Relaxed structures from a DFT study of an adlayer of Me-amd on Al/Cu-terminated θ-CuAl2(101)

They can include metastable forms and reference structures, such as a clean host or a free molecule. Learned potentials proposed many of the starting structures, and made any amorphous part.

A slab (Al64C8Cu32H18N4), relaxed in rev-vdW-DF2 with the first 40 atoms held:
126
Lattice="14.366 0 0 -5.9777 13.0633 0 0 0 25" pbc="T T F"
Al 4.841 0.175 6
Al 9.481 1.808 6
Al -0.245 3.441 6
Al 4.395 5.074 6
Al 9.035 6.707 6
Al -0.691 8.339 6
Al 3.949 9.972 6
Al 8.589 11.605 6
Cu 0.677 1.055 6.348
Cu 5.317 2.688 6.348
Cu 9.958 4.321 6.348
Cu 0.232 5.954 6.348
Cu 4.872 7.587 6.348
Cu 9.512 9.22 6.348
Cu -0.214 10.852 6.348
Cu 4.426 12.485 6.348
Al 12.49 0.901 6.696
Al 2.764 2.534 6.696
Al 7.404 4.167 6.696
Al -2.322 5.8 6.696
Al 2.318 7.433 6.696
Al 6.958 9.066 6.696
Al -2.768 10.699 6.696
Al 1.872 12.332 6.696
Al 7.045 1.556 7.896
Al 11.685 3.189 7.896
Al 1.959 4.822 7.896
Al 6.599 6.455 7.896
Al -3.127 8.088 7.896
Al 1.513 9.721 7.896
Al 6.153 11.353 7.896
Al -3.573 12.986 7.896
Cu 4.492 1.402 8.244
Cu 9.132 3.035 8.244
Cu -0.594 4.668 8.244
Cu 4.046 6.301 8.244
Cu 8.686 7.934 8.244
Cu -1.04 9.567 8.244
Cu 3.6 11.2 8.244
Cu 8.24 12.833 8.244
Al 10.03 0.653 8.587
Al 0.299 2.284 8.581
Al 4.928 3.92 8.579
Al 9.556 5.562 8.585
Al -0.13 7.189 8.589
Al 4.505 8.796 8.601
Al 9.134 10.432 8.598
Al -0.577 12.085 8.576
Al 7.387 4.12 9.726
Al -2.344 5.764 9.672
Al 2.297 7.401 9.739
Al 6.918 9.016 9.731
Al -2.803 10.662 9.715
Al 12.472 0.852 9.753
Al 2.733 2.498 9.753
Al 1.852 12.273 9.76
Cu 3.626 0.11 10.124
Cu -1.484 3.371 10.12
Cu 3.134 5.001 10.117
Cu 7.402 11.535 10.129
Cu 8.258 1.731 10.151
Cu 2.778 9.893 10.153
Cu 7.866 6.627 10.271
Cu -1.826 8.267 10.257
Al 5.696 1.524 10.491
Al 5.257 6.458 10.505
Al 9.97 8.055 10.505
Al 0.262 9.633 10.534
Al 4.859 11.32 10.499
Al -4.903 12.999 10.5
Al 10.244 3.276 10.611
Al 0.516 4.977 10.64
Al 9.953 0.573 11.641
Al 0.205 2.252 11.64
Al 4.77 3.822 11.649
Al 9.175 10.419 11.631
Al -0.637 12.021 11.618
Al 4.571 8.754 11.707
Cu 6.85 5.168 11.933
Cu -2.769 6.806 11.916
Cu 7.416 0.327 12.03
Cu 12.036 1.975 12
Cu 2.274 3.653 12.015
Cu 6.597 10.173 11.996
Cu -3.173 11.815 11.983
Al 9.436 5.524 12.066
Al -0.174 7.234 12.106
Cu 2.019 8.543 12.06
Al 12.111 4.476 12.246
Al 2.76 1.26 12.341
Al 7.274 2.802 12.331
Al 2.555 6.186 12.282
Al 7.754 8.038 12.344
Al -2.095 9.632 12.336
Al 6.541 12.665 12.338
Al 1.986 11.039 12.36
H 9.859 3.611 13.959
H 0.254 5.33 13.962
N 9.104 5.571 14.014
N -0.613 7.241 14.037
N 8.26 7.738 14.182
N -1.672 9.317 14.188
H 7.845 9.779 14.419
H -2.339 11.286 14.455
C 9.478 4.33 14.7
C -0.164 6.018 14.712
C 8.67 6.59 14.755
C -1.181 8.201 14.764
C 8.014 8.896 15.053
C -2.084 10.414 15.074
H 8.617 3.856 15.201
H -0.993 5.486 15.208
H 10.281 4.494 15.437
H 0.635 6.223 15.443
H 7.113 8.774 15.678
H 8.88 9.107 15.701
H -2.982 10.166 15.666
H -1.273 10.71 15.758
C 8.656 6.447 16.257
C -1.28 8.074 16.264
H 8.263 5.464 16.546
H -1.097 7.055 16.613
H -2.27 8.393 16.616
H 9.682 6.512 16.657
H 8.051 7.215 16.744
H -0.54 8.734 16.747

A slab (Al64C12Cu32H27N6), relaxed in rev-vdW-DF2 with the first 40 atoms held:
141
Lattice="14.366 0 0 -5.9777 13.0633 0 0 0 25" pbc="T T F"
Al 4.841 0.175 6
Al 9.481 1.808 6
Al -0.245 3.441 6
Al 4.395 5.074 6
Al 9.035 6.707 6
Al -0.691 8.339 6
Al 3.949 9.972 6
Al 8.589 11.605 6
Cu 0.677 1.055 6.348
Cu 5.317 2.688 6.348
Cu 9.958 4.321 6.348
Cu 0.232 5.954 6.348
Cu 4.872 7.587 6.348
Cu 9.512 9.22 6.348
Cu -0.214 10.852 6.348
Cu 4.426 12.485 6.348
Al 12.49 0.901 6.696
Al 2.764 2.534 6.696
Al 7.404 4.167 6.696
Al -2.322 5.8 6.696
Al 2.318 7.433 6.696
Al 6.958 9.066 6.696
Al -2.768 10.699 6.696
Al 1.872 12.332 6.696
Al 7.045 1.556 7.896
Al 11.685 3.189 7.896
Al 1.959 4.822 7.896
Al 6.599 6.455 7.896
Al -3.127 8.088 7.896
Al 1.513 9.721 7.896
Al 6.153 11.353 7.896
Al -3.573 12.986 7.896
Cu 4.492 1.402 8.244
Cu 9.132 3.035 8.244
Cu -0.594 4.668 8.244
Cu 4.046 6.301 8.244
Cu 8.686 7.934 8.244
Cu -1.04 9.567 8.244
Cu 3.6 11.2 8.244
Cu 8.24 12.833 8.244
Al 10.044 0.65 8.576
Al 0.281 2.275 8.59
Al 4.936 3.92 8.574
Al 9.571 5.561 8.577
Al -0.144 7.18 8.579
Al 4.471 8.816 8.59
Al 9.143 10.451 8.56
Al -0.604 12.081 8.585
Al 2.719 2.483 9.712
Al 7.392 4.123 9.72
Al -2.351 5.753 9.726
Al 2.299 7.379 9.725
Al 6.919 9.034 9.688
Al -2.786 10.639 9.721
Al 1.833 12.292 9.693
Al 12.464 0.861 9.759
Cu 8.296 1.754 10.125
Cu -1.49 3.354 10.132
Cu 3.167 5.002 10.124
Cu -1.893 8.266 10.139
Cu 7.387 11.547 10.106
Cu 3.667 0.083 10.241
Cu 7.821 6.63 10.243
Cu 2.755 9.9 10.251
Al 5.767 1.438 10.483
Al 0.62 4.739 10.484
Al 9.937 7.966 10.501
Al 4.88 11.285 10.485
Al -4.906 13.018 10.523
Al 10.272 3.328 10.638
Al 5.156 6.617 10.648
Al 0.107 9.87 10.654
Al 9.068 10.374 11.548
Al 10.038 0.629 11.562
Al 4.819 3.829 11.567
Al -0.241 7.082 11.606
Al 0.263 2.206 11.736
Cu 6.841 5.196 11.921
Cu 1.806 8.45 11.931
Cu -3.265 11.721 11.94
Cu 7.522 0.335 11.962
Cu 12.08 2.01 12.042
Cu 2.329 3.563 11.986
Cu -2.72 6.867 12.022
Al 4.467 8.839 12.037
Cu 6.595 10.175 11.962
Al -0.606 12.091 12.035
Al 9.46 5.553 12.059
Al 7.316 2.809 12.321
Al 12.256 4.537 12.297
Al 2.215 6.048 12.317
Al 7.587 7.974 12.338
Al -2.815 9.344 12.327
Al 2.67 11.266 12.345
Al 6.647 12.687 12.342
Al 3.424 1.394 12.366
H 4.784 6.846 13.842
H 9.729 3.595 13.929
H 0.022 10.223 13.864
N 9.12 5.602 14.008
N 4.136 8.835 13.984
N -0.921 12.094 13.979
N 4.032 1.116 14.183
N 8.218 7.747 14.156
N 3.269 10.989 14.167
H 3.497 3.124 14.449
H 7.584 9.73 14.393
H 2.679 12.982 14.428
C 4.522 7.574 14.626
C -0.439 10.872 14.627
C 4.548 0.001 14.736
C 9.531 4.368 14.688
C 8.726 6.641 14.738
C 3.74 9.86 14.735
C 8.036 8.932 15.002
C 3.1 12.162 15.031
C 3.739 2.249 15.072
H -1.258 10.293 15.088
H 3.698 7.137 15.214
H 10.466 4.503 15.258
H 5.411 7.69 15.269
H 8.742 3.978 15.352
H 9 9.31 15.384
H 0.328 11.083 15.39
H 4.065 12.506 15.441
H 2.865 2.066 15.72
H 4.609 2.508 15.696
H 7.365 8.747 15.859
H 2.405 11.979 15.869
C 8.86 6.627 16.241
C 3.834 9.801 16.239
C -1.405 12.918 16.238
H -1.587 11.878 16.533
H 5.562 0.141 16.633
H 9.242 5.679 16.622
H 9.547 7.426 16.56
H 4.145 8.821 16.603
H 4.558 10.549 16.599
H 3.822 0.486 16.723
H 7.89 6.829 16.72
H 2.864 10.048 16.698

A slab (Al64C12Cu32H27N6), relaxed in rev-vdW-DF2 with the first 40 atoms held:
141
Lattice="14.366 0 0 -5.9777 13.0633 0 0 0 25" pbc="T T F"
Al 4.841 0.175 6
Al 9.481 1.808 6
Al -0.245 3.441 6
Al 4.395 5.074 6
Al 9.035 6.707 6
Al -0.691 8.339 6
Al 3.949 9.972 6
Al 8.589 11.605 6
Cu 0.677 1.055 6.348
Cu 5.317 2.688 6.348
Cu 9.958 4.321 6.348
Cu 0.232 5.954 6.348
Cu 4.872 7.587 6.348
Cu 9.512 9.22 6.348
Cu -0.214 10.852 6.348
Cu 4.426 12.485 6.348
Al 12.49 0.901 6.696
Al 2.764 2.534 6.696
Al 7.404 4.167 6.696
Al -2.322 5.8 6.696
Al 2.318 7.433 6.696
Al 6.958 9.066 6.696
Al -2.768 10.699 6.696
Al 1.872 12.332 6.696
Al 7.045 1.556 7.896
Al 11.685 3.189 7.896
Al 1.959 4.822 7.896
Al 6.599 6.455 7.896
Al -3.127 8.088 7.896
Al 1.513 9.721 7.896
Al 6.153 11.353 7.896
Al -3.573 12.986 7.896
Cu 4.492 1.402 8.244
Cu 9.132 3.035 8.244
Cu -0.594 4.668 8.244
Cu 4.046 6.301 8.244
Cu 8.686 7.934 8.244
Cu -1.04 9.567 8.244
Cu 3.6 11.2 8.244
Cu 8.24 12.833 8.244
Al 10.043 0.65 8.576
Al 0.281 2.275 8.59
Al 4.936 3.92 8.575
Al 9.57 5.561 8.577
Al -0.144 7.18 8.579
Al 4.471 8.816 8.59
Al 9.143 10.451 8.56
Al -0.604 12.081 8.585
Al 2.719 2.484 9.711
Al 7.392 4.124 9.721
Al -2.351 5.753 9.726
Al 2.299 7.38 9.724
Al 6.919 9.034 9.688
Al -2.786 10.638 9.72
Al 1.833 12.292 9.693
Al 12.464 0.861 9.759
Cu 8.296 1.754 10.124
Cu -1.49 3.354 10.132
Cu 3.167 5.002 10.123
Cu -1.894 8.266 10.139
Cu 7.387 11.547 10.106
Cu 3.667 0.083 10.241
Cu 7.82 6.63 10.242
Cu 2.755 9.9 10.251
Al 5.766 1.44 10.483
Al 0.62 4.739 10.484
Al 9.935 7.966 10.501
Al 4.88 11.285 10.485
Al -4.906 13.018 10.523
Al 10.272 3.328 10.638
Al 5.155 6.617 10.648
Al 0.107 9.87 10.654
Al 9.066 10.374 11.55
Al 10.038 0.63 11.561
Al 4.818 3.829 11.568
Al -0.241 7.082 11.607
Al 0.263 2.205 11.736
Cu 6.84 5.196 11.921
Cu 1.805 8.45 11.931
Cu -3.266 11.72 11.939
Cu 7.522 0.337 11.963
Cu 12.08 2.01 12.042
Cu 2.328 3.564 11.985
Cu -2.721 6.867 12.021
Al 4.466 8.84 12.038
Cu 6.593 10.175 11.962
Al -0.606 12.092 12.035
Al 9.458 5.553 12.059
Al 7.315 2.81 12.321
Al 12.255 4.537 12.297
Al 2.216 6.048 12.317
Al 7.582 7.973 12.338
Al -2.816 9.343 12.327
Al 2.668 11.268 12.344
Al 6.646 12.687 12.342
Al 3.421 1.394 12.365
H 4.802 6.854 13.845
H 9.718 3.595 13.932
H 0.028 10.228 13.866
N 9.12 5.605 14.008
N 4.131 8.835 13.985
N -0.925 12.094 13.978
N 4.022 1.113 14.184
N 8.213 7.748 14.157
N 3.266 10.99 14.167
H 7.554 9.722 14.397
H 2.71 12.993 14.422
H 3.481 3.118 14.452
C 4.52 7.575 14.628
C -0.442 10.872 14.626
C 9.533 4.372 14.689
C 8.728 6.645 14.738
C 3.732 9.859 14.735
C -1.441 13.06 14.736
C 8.023 8.931 15.003
C 3.103 12.164 15.03
C 3.721 2.243 15.074
H -1.262 10.289 15.08
H 10.475 4.504 15.248
H 3.691 7.127 15.199
H 5.396 7.698 15.286
H 8.75 3.99 15.364
H 8.985 9.323 15.374
H 0.317 11.085 15.397
H 4.066 12.487 15.461
H 2.843 2.056 15.716
H 4.587 2.502 15.705
H 7.364 8.738 15.867
H 2.387 11.994 15.854
C 8.869 6.634 16.24
C 3.816 9.796 16.24
C -1.428 12.903 16.237
H -1.647 11.866 16.521
H 5.548 0.086 16.638
H 9.285 5.699 16.618
H 9.532 7.454 16.556
H 4.068 8.799 16.605
H 4.584 10.5 16.601
H 3.821 0.491 16.725
H 7.895 6.805 16.725
H 2.863 10.101 16.696

A slab (Al64C12Cu32H27N6), relaxed in rev-vdW-DF2 with the first 40 atoms held:
141
Lattice="14.366 0 0 -5.9777 13.0633 0 0 0 25" pbc="T T F"
Al 4.841 0.175 6
Al 9.481 1.808 6
Al -0.245 3.441 6
Al 4.395 5.074 6
Al 9.035 6.707 6
Al -0.691 8.339 6
Al 3.949 9.972 6
Al 8.589 11.605 6
Cu 0.677 1.055 6.348
Cu 5.317 2.688 6.348
Cu 9.958 4.321 6.348
Cu 0.232 5.954 6.348
Cu 4.872 7.587 6.348
Cu 9.512 9.22 6.348
Cu -0.214 10.852 6.348
Cu 4.426 12.485 6.348
Al 12.49 0.901 6.696
Al 2.764 2.534 6.696
Al 7.404 4.167 6.696
Al -2.322 5.8 6.696
Al 2.318 7.433 6.696
Al 6.958 9.066 6.696
Al -2.768 10.699 6.696
Al 1.872 12.332 6.696
Al 7.045 1.556 7.896
Al 11.685 3.189 7.896
Al 1.959 4.822 7.896
Al 6.599 6.455 7.896
Al -3.127 8.088 7.896
Al 1.513 9.721 7.896
Al 6.153 11.353 7.896
Al -3.573 12.986 7.896
Cu 4.492 1.402 8.244
Cu 9.132 3.035 8.244
Cu -0.594 4.668 8.244
Cu 4.046 6.301 8.244
Cu 8.686 7.934 8.244
Cu -1.04 9.567 8.244
Cu 3.6 11.2 8.244
Cu 8.24 12.833 8.244
Al 10.043 0.65 8.576
Al 0.281 2.275 8.59
Al 4.937 3.92 8.575
Al 9.571 5.562 8.577
Al -0.144 7.18 8.579
Al 4.471 8.816 8.59
Al 9.143 10.451 8.559
Al -0.604 12.082 8.585
Al 2.719 2.483 9.711
Al 7.393 4.123 9.722
Al -2.351 5.753 9.726
Al 2.299 7.379 9.725
Al 6.918 9.034 9.689
Al -2.786 10.638 9.719
Al 1.833 12.291 9.693
Al 12.464 0.862 9.759
Cu 8.296 1.754 10.124
Cu -1.49 3.355 10.132
Cu 3.168 5.002 10.123
Cu -1.893 8.266 10.139
Cu 7.387 11.548 10.106
Cu 3.667 0.083 10.24
Cu 7.82 6.631 10.246
Cu 2.756 9.9 10.252
Al 5.767 1.438 10.482
Al 0.62 4.739 10.484
Al 9.938 7.965 10.499
Al 4.881 11.286 10.485
Al -4.906 13.02 10.522
Al 10.272 3.328 10.638
Al 5.156 6.618 10.648
Al 0.108 9.87 10.654
Al 9.071 10.375 11.539
Al 10.039 0.631 11.56
Al 4.818 3.827 11.568
Al -0.241 7.081 11.607
Al 0.262 2.206 11.736
Cu 6.838 5.194 11.92
Cu 1.806 8.449 11.931
Cu -3.264 11.722 11.938
Cu 7.522 0.334 11.962
Cu 12.08 2.012 12.042
Cu 2.328 3.562 11.985
Cu -2.72 6.868 12.023
Al 4.47 8.841 12.037
Cu 6.596 10.179 11.965
Al -0.607 12.09 12.035
Al 9.462 5.554 12.056
Al 7.313 2.806 12.321
Al 12.255 4.538 12.298
Al 2.215 6.047 12.317
Al 7.594 7.983 12.337
Al -2.815 9.344 12.326
Al 2.674 11.269 12.344
Al 6.65 12.691 12.342
Al 3.423 1.393 12.365
H 4.819 6.856 13.842
H 9.848 3.63 13.944
H 0.026 10.225 13.861
N 9.09 5.587 13.999
N 4.13 8.83 13.983
N -0.922 12.093 13.979
N 4.028 1.113 14.182
N 8.222 7.745 14.155
N 3.271 10.988 14.166
H 7.859 9.799 14.349
H 2.755 13.002 14.418
H 3.489 3.119 14.452
C 4.52 7.571 14.625
C -0.436 10.872 14.625
C 9.496 4.36 14.689
C 8.674 6.615 14.735
C 3.727 9.853 14.734
C -1.433 13.062 14.736
C 8.089 8.94 14.998
C 3.118 12.163 15.031
C 3.73 2.243 15.073
H -1.253 10.291 15.087
H 8.657 3.893 15.233
H 3.688 7.113 15.183
H 5.386 7.697 15.296
H 10.33 4.54 15.388
H 0.331 11.084 15.388
H 9.025 9.162 15.535
H 4.079 12.462 15.481
H 2.853 2.057 15.717
H 4.596 2.502 15.703
H 7.265 8.863 15.73
H 2.382 12.007 15.84
C 8.733 6.511 16.239
C 3.801 9.783 16.239
C -1.413 12.917 16.238
H -1.562 11.873 16.535
H 5.542 0.176 16.639
H 8.388 5.524 16.572
H 9.774 6.624 16.586
H 3.99 8.77 16.602
H 4.61 10.436 16.605
H 3.791 0.462 16.716
H 8.126 7.274 16.733
H 2.868 10.144 16.693

A slab (Al64C12Cu32H27N6), relaxed in rev-vdW-DF2 with the first 40 atoms held:
141
Lattice="14.366 0 0 -5.9777 13.0633 0 0 0 25" pbc="T T F"
Al 4.841 0.175 6
Al 9.481 1.808 6
Al -0.245 3.441 6
Al 4.395 5.074 6
Al 9.035 6.707 6
Al -0.691 8.339 6
Al 3.949 9.972 6
Al 8.589 11.605 6
Cu 0.677 1.055 6.348
Cu 5.317 2.688 6.348
Cu 9.958 4.321 6.348
Cu 0.232 5.954 6.348
Cu 4.872 7.587 6.348
Cu 9.512 9.22 6.348
Cu -0.214 10.852 6.348
Cu 4.426 12.485 6.348
Al 12.49 0.901 6.696
Al 2.764 2.534 6.696
Al 7.404 4.167 6.696
Al -2.322 5.8 6.696
Al 2.318 7.433 6.696
Al 6.958 9.066 6.696
Al -2.768 10.699 6.696
Al 1.872 12.332 6.696
Al 7.045 1.556 7.896
Al 11.685 3.189 7.896
Al 1.959 4.822 7.896
Al 6.599 6.455 7.896
Al -3.127 8.088 7.896
Al 1.513 9.721 7.896
Al 6.153 11.353 7.896
Al -3.573 12.986 7.896
Cu 4.492 1.402 8.244
Cu 9.132 3.035 8.244
Cu -0.594 4.668 8.244
Cu 4.046 6.301 8.244
Cu 8.686 7.934 8.244
Cu -1.04 9.567 8.244
Cu 3.6 11.2 8.244
Cu 8.24 12.833 8.244
Al 10.006 0.642 8.589
Al 0.297 2.287 8.575
Al 4.931 3.929 8.577
Al 9.582 5.547 8.579
Al -0.168 7.183 8.59
Al 4.503 8.818 8.559
Al 9.122 10.448 8.584
Al -0.574 12.08 8.576
Al 12.445 0.85 9.712
Al 2.753 2.49 9.722
Al 7.375 4.121 9.727
Al -2.341 5.746 9.725
Al 2.278 7.401 9.689
Al 6.94 9.006 9.72
Al -2.807 10.658 9.693
Al 1.846 12.292 9.758
Cu 3.656 0.12 10.124
Cu 8.236 1.722 10.133
Cu -1.472 3.368 10.124
Cu 7.833 6.633 10.139
Cu 2.747 9.915 10.105
Cu 3.181 4.998 10.246
Cu 7.415 11.513 10.239
Cu -1.883 8.266 10.251
Al 10.347 3.104 10.485
Al 5.298 6.333 10.5
Al 0.242 9.653 10.485
Al 4.821 11.387 10.522
Al -4.85 12.866 10.482
Al 5.631 1.695 10.638
Al 0.516 4.985 10.648
Al 9.835 8.236 10.652
Al 4.433 8.744 11.539
Al 0.178 2.193 11.566
Al 9.487 5.448 11.606
Al -0.579 12.06 11.561
Al 9.988 0.572 11.737
Cu 2.198 3.559 11.92
Cu -2.832 6.817 11.932
Cu 6.463 10.092 11.94
Cu 7.439 0.38 12.042
Cu 12.055 1.927 11.986
Cu 7.007 5.237 12.024
Al -0.168 7.208 12.038
Cu 1.958 8.547 11.964
Al 9.117 10.454 12.036
Cu -3.096 11.761 11.961
Al 4.822 3.922 12.056
Al 2.673 1.171 12.32
Al 7.613 2.906 12.298
Al 11.941 4.413 12.317
Al 2.955 6.351 12.337
Al 6.913 7.713 12.326
Al -1.966 9.633 12.346
Al 2.012 11.059 12.342
Al 7.176 12.821 12.368
H 0.136 5.209 13.841
H 9.671 8.551 13.839
H 5.204 1.997 13.945
N 4.448 3.955 13.999
N -0.501 7.201 13.985
N 8.818 10.462 13.983
N 3.582 6.113 14.155
N -1.36 9.358 14.167
N 7.802 12.552 14.18
H 3.224 8.168 14.348
H -1.941 11.354 14.427
H 13.166 1.474 14.453
C -0.119 5.939 14.626
C 9.299 9.233 14.622
C 4.851 2.727 14.689
C 4.031 4.983 14.735
C -0.89 8.229 14.735
C 8.334 11.446 14.738
C 3.451 7.309 14.997
C -1.519 10.535 15.029
C 13.483 0.619 15.07
H 4.011 2.26 15.231
H -0.942 5.507 15.218
H 8.495 8.7 15.157
H 0.774 6.05 15.265
H -4.23 9.424 15.313
H 5.683 2.905 15.391
H -0.549 10.877 15.429
H 4.388 7.529 15.535
H 0.006 0.928 15.644
H 2.626 7.234 15.728
H 12.658 0.403 15.77
H -2.207 10.357 15.874
C 4.087 4.877 16.239
C -0.791 8.172 16.239
C 8.399 11.359 16.243
H 3.737 3.891 16.57
H 5.127 4.986 16.588
H -0.481 7.191 16.603
H -0.061 8.918 16.594
H 8.578 10.34 16.593
H -5.149 11.997 16.619
H 3.482 5.642 16.732
H -1.756 8.424 16.702
H 7.47 11.725 16.697

A slab (Al64C16Cu32H36N8), relaxed in rev-vdW-DF2 with the first 40 atoms held:
156
Lattice="14.366 0 0 -5.9777 13.0633 0 0 0 25" pbc="T T F"
Al 4.841 0.175 6
Al 9.481 1.808 6
Al -0.245 3.441 6
Al 4.395 5.074 6
Al 9.035 6.707 6
Al -0.691 8.339 6
Al 3.949 9.972 6
Al 8.589 11.605 6
Cu 0.677 1.055 6.348
Cu 5.317 2.688 6.348
Cu 9.958 4.321 6.348
Cu 0.232 5.954 6.348
Cu 4.872 7.587 6.348
Cu 9.512 9.22 6.348
Cu -0.214 10.852 6.348
Cu 4.426 12.485 6.348
Al 12.49 0.901 6.696
Al 2.764 2.534 6.696
Al 7.404 4.167 6.696
Al -2.322 5.8 6.696
Al 2.318 7.433 6.696
Al 6.958 9.066 6.696
Al -2.768 10.699 6.696
Al 1.872 12.332 6.696
Al 7.045 1.556 7.896
Al 11.685 3.189 7.896
Al 1.959 4.822 7.896
Al 6.599 6.455 7.896
Al -3.127 8.088 7.896
Al 1.513 9.721 7.896
Al 6.153 11.353 7.896
Al -3.573 12.986 7.896
Cu 4.492 1.402 8.244
Cu 9.132 3.035 8.244
Cu -0.594 4.668 8.244
Cu 4.046 6.301 8.244
Cu 8.686 7.934 8.244
Cu -1.04 9.567 8.244
Cu 3.6 11.2 8.244
Cu 8.24 12.833 8.244
Al 10.03 0.653 8.562
Al 0.273 2.286 8.577
Al 4.944 3.919 8.562
Al 9.553 5.552 8.577
Al -0.142 7.185 8.563
Al 4.467 8.817 8.578
Al 9.139 10.45 8.562
Al -0.619 12.083 8.578
Al 12.471 0.848 9.722
Al 2.72 2.49 9.683
Al 7.385 4.114 9.722
Al -2.366 5.755 9.683
Al 2.299 7.38 9.722
Al 6.914 9.021 9.684
Al -2.787 10.645 9.723
Al 1.827 12.288 9.684
Cu 8.275 1.746 10.114
Cu 3.189 5.011 10.114
Cu -1.897 8.277 10.114
Cu 7.383 11.542 10.114
Cu 3.628 0.093 10.235
Cu -1.457 3.359 10.234
Cu 7.822 6.625 10.234
Cu 2.736 9.891 10.235
Al 5.758 1.427 10.479
Al 0.673 4.691 10.479
Al 9.952 7.957 10.478
Al 4.867 11.223 10.478
Al 10.265 3.344 10.649
Al 0.092 9.876 10.649
Al 0.984 0.078 10.651
Al 5.178 6.61 10.65
Al 9.961 0.576 11.526
Al 4.873 3.842 11.532
Al -0.212 7.106 11.53
Al 9.066 10.373 11.532
Cu 11.972 1.933 11.935
Cu 6.885 5.199 11.935
Cu 1.798 8.464 11.934
Cu -3.287 11.729 11.935
Cu 7.488 0.314 11.956
Al 0.246 2.28 12.036
Cu 2.401 3.577 11.957
Al 9.526 5.545 12.033
Cu -2.685 6.843 11.956
Al 4.439 8.812 12.034
Cu 6.595 10.108 11.957
Al -0.644 12.078 12.033
Al 7.345 2.799 12.322
Al 2.263 6.064 12.322
Al -2.829 9.328 12.322
Al 6.456 12.595 12.322
Al 3.487 1.422 12.352
Al -1.597 4.688 12.351
Al 7.681 7.953 12.352
Al 2.596 11.223 12.351
H -0.236 10.125 13.85
H 0.661 0.334 13.858
H 9.936 3.595 13.852
H 4.923 6.89 13.863
N -0.034 2.307 13.992
N 9.247 5.57 13.989
N 4.151 8.835 13.989
N -0.928 12.1 13.988
N 4.14 1.174 14.167
N -0.944 4.445 14.167
N 8.333 7.706 14.168
N 3.25 10.977 14.165
H 3.54 3.165 14.417
H -1.546 6.436 14.413
H 7.715 9.691 14.42
H 2.773 13.003 14.389
C 0.398 1.065 14.64
C 9.681 4.328 14.635
C 4.593 7.599 14.639
C -0.497 10.856 14.633
C 4.65 0.062 14.735
C -0.433 3.334 14.737
C 8.848 6.596 14.736
C 3.742 9.858 14.735
C 3.973 2.353 15.022
C -1.112 5.626 15.02
C 8.159 8.883 15.024
C 3.104 12.161 15.017
H 3.778 7.109 15.199
H -1.296 10.405 15.245
H 13.964 0.614 15.25
H 1.297 1.21 15.262
H 8.884 3.879 15.252
H 10.585 4.471 15.25
H 5.449 7.768 15.314
H 0.404 10.999 15.254
H 4.941 2.708 15.417
H -0.144 5.982 15.413
H 9.125 9.248 15.413
H 4.061 12.444 15.487
H 2.346 12.03 15.811
H 3.29 2.175 15.872
H -1.794 5.448 15.871
H 7.482 8.698 15.877
C 4.787 0.024 16.237
C -0.294 3.3 16.239
C 8.989 6.561 16.238
C 3.861 9.801 16.238
H 5.538 0.762 16.562
H 0.014 2.32 16.61
H 0.456 4.04 16.561
H 9.318 5.586 16.606
H 9.724 7.316 16.561
H 3.934 8.774 16.608
H 4.766 10.342 16.563
H -0.884 12.106 16.606
H 3.839 0.297 16.723
H -1.242 3.572 16.726
H 8.036 6.813 16.726
H 3.004 10.284 16.724
